{"compound": "polar o-HfO₂ (100) (bulk Pmn2_1, free-standing slab, 12 cation layers)", "system": "3.4 x 5.1 x 3.8 Å reference cell for hkl, uncovered surfaces", "method": "r²SCAN+rVV10", "remark": "not checked against measurements", "layer-resolved ECoN averaged over both slab faces, cation layer 1 from the surface": 4.9, "layer-resolved ECoN averaged over both slab faces, cation layer 2 from the surface": 6.4, "layer-resolved ECoN averaged over both slab faces, cation layer 3 from the surface": 6.6, "layer-resolved ECoN averaged over both slab faces, cation layer 4 from the surface": 6.7, "layer-resolved ECoN averaged over both slab faces, cation layer 5 from the surface": 6.7, "layer-resolved ECoN averaged over both slab faces, cation layer 6 from the surface": 6.7}
{"compound": "t-ZrO₂ (101) slab in vacuum (P42/nmc, 2 cation layers)", "system": "(a, b, c) = (3.6, 3.6, 5.2) Å for indexing, 2:1 F-for-O exchange on both faces, 4 O replaced per face per 45 Å² cell", "method": "r²SCAN+rVV10", "remark": "not checked against measurements; the film left that phase as it relaxed, and what it became depends on the search; the phase may yet survive in DFT", "layer-resolved ECoN averaged over both slab faces, cation layer 1 from the surface": 6.3}
{"compound": "(110) slab in vacuum with 10 cation layers cleaved from bulk rock-salt MgO (space group Fm-3m)", "system": "bare slab subjected to a biaxial strain of -2%", "method": "r²SCAN+rVV10", "remark": "not checked against measurements", "layer-resolved ECoN averaged over both slab faces, cation layer 1 from the surface": 4.0, "layer-resolved ECoN averaged over both slab faces, cation layer 2 from the surface": 5.9, "layer-resolved ECoN averaged over both slab faces, cation layer 3 from the surface": 6.0, "layer-resolved ECoN averaged over both slab faces, cation layer 4 from the surface": 6.0, "layer-resolved ECoN averaged over both slab faces, cation layer 5 from the surface": 6.0}
{"compound": "free-standing (011) slab of polar orthorhombic (Pca21) Hf₀.₅Zr₀.₅O₂ with 8 cation layers", "system": "polar axis c, Hf and Zr in alternate planes, at -1.5% biaxial strain, bare, faces named by its polarization as cut", "method": "r²SCAN+rVV10", "remark": "not checked against measurements; the film left that phase as it relaxed, and what it became depends on the search", "effective CN in cation plane 1, counted from the surface toward which the polarization points": 5.7, "effective CN in cation plane 2, counted from the surface toward which the polarization points": 6.6, "effective CN in cation plane 3, counted from the surface toward which the polarization points": 6.4, "effective CN in cation plane 4, counted from the surface toward which the polarization points": 6.5, "effective CN in cation plane 5, counted from the surface toward which the polarization points": 6.5, "effective CN in cation plane 6, counted from the surface toward which the polarization points": 6.5}
{"compound": "anatase TiO₂ (110) (bulk I41/amd, free-standing slab, 4 cation layers)", "system": "pristine surface", "method": "r²SCAN+rVV10", "remark": "not checked against measurements", "layer-resolved ECoN averaged over both slab faces, cation layer 1 from the surface": 4.0, "layer-resolved ECoN averaged over both slab faces, cation layer 2 from the surface": 5.4}
{"compound": "free-standing (110) film of 11 cation layers cut from zinc blende (F-43m) ZnO", "system": "4.5 x 4.5 x 4.5 Å reference cell for hkl, uncovered surfaces", "method": "r²SCAN+rVV10", "remark": "not checked against measurements", "layer-resolved ECoN averaged over both slab faces, cation layer 1 from the surface": 2.9, "layer-resolved ECoN averaged over both slab faces, cation layer 2 from the surface": 4.0, "layer-resolved ECoN averaged over both slab faces, cation layer 3 from the surface": 4.0, "layer-resolved ECoN averaged over both slab faces, cation layer 4 from the surface": 4.0, "layer-resolved ECoN averaged over both slab faces, cation layer 5 from the surface": 4.0, "layer-resolved ECoN averaged over both slab faces, cation layer 6 from the surface": 4.0}